DFT results

Crystal  Case  Functional  Remark  ¹⁷O NMR quadrupolar coupling parameter C_Q [MHz]
InGaZnO4 in a low-density amorphous state at 4.75 g/cm³  O atom (bonded to 2 Ga and 1 Zn; 2.82 Å from the defect) at an O vacancy holding one H (charge +1; as H on metal; the missing O was bonded to 2 Ga and 1 Zn; nearest metals Ga at 1.7 Å, Ga at 1.9 Å, Zn at 2.3 Å, Ga at 3.6 Å and In at 3.8 Å)  HSE06 on r²SCAN geometries  such values missed their lab check; a learned potential made the glass  5.74